Simulation summary

compound, symmetry, theory, G-modulus [GPa], Young's modulus [GPa]
Ni5AlP, P4/mmm, r2SCAN, 104, 267
Sn3WO6, "C2/c, monoclinic", PBEsol, 15, 38
SrMo2Si2C, "P4/mmm, tetragonal", r2SCAN, 106, 257
Ag12Mo4O17, "P2/m, monoclinic", r2SCAN+U, 13, 38